Computed values

HSE06 run on Cu2GaAlO4 (#164), copper antisite on the gallium site (CuGa) (remark: further charges may be stable) finished: transition level ε(0/−1) measured from the VBM = 0.56 eV, transition level ε(0/−1) measured down from the CBM = 2.33 eV
r²SCAN+rVV10 with HSE06 band edges run on GaS (#166), phosphorus atom occupying a sulfur lattice site (PS) finished: transition level ε(0/−1) measured from the VBM = 0.39 eV, transition level ε(0/−1) measured down from the CBM = 2.03 eV
HSE06 run on HgCdTe2 (#31), vacancy on the mercury sublattice (VHg) (remark: further charges may be stable) finished: transition level ε(+2/0) measured from the VBM = 0.07 eV, transition level ε(+2/0) measured down from the CBM = 0.65 eV, transition level ε(0/−2) measured from the VBM = 0.38 eV, transition level ε(0/−2) measured down from the CBM = 0.34 eV
HSE06 run on β-TeO2 (Pbca), Cl on O's site, site 8c at 0.21 0.08 0.67 finished: transition level ε(+1/−1) measured from the VBM = 2.76 eV, transition level ε(+1/−1) measured down from the CBM = 0.53 eV
HSE06 run on CdGaON (Pca21), interstitial H finished: transition level ε(+1/0) measured from the VBM = 1.63 eV, transition level ε(+1/0) measured down from the CBM = 0.02 eV
HSE06 run on TbBi2O4Br (#123), selenium atom occupying a bromine lattice site (SeBr) (remark: 4f levels left out) finished: transition level ε(0/−1) measured from the VBM = 1.08 eV, transition level ε(0/−1) measured down from the CBM = 1.19 eV
r2SCAN run on rock-salt MgO, gallium-boron pair (GaMg–BMg) (remark: B_Mg–Ga_Mg(-2) has rearranged away from the named sites; B_Mg–Ga_Mg(-3) has rearranged away from the named sites; the host may rearrange around B_Mg–Ga_Mg(-3); some electrons of B_Mg–Ga_Mg(-3) may be the host's own) finished: transition level ε(−2/−3) measured from the VBM = 5.67 eV
r²SCAN with HSE06 band edges run on MgZn3O4 (#8), aluminum atom occupying a magnesium lattice site (AlMg) finished: transition level ε(+1/0) measured from the VBM = 3.02 eV, transition level ε(+1/0) measured down from the CBM = 0.05 eV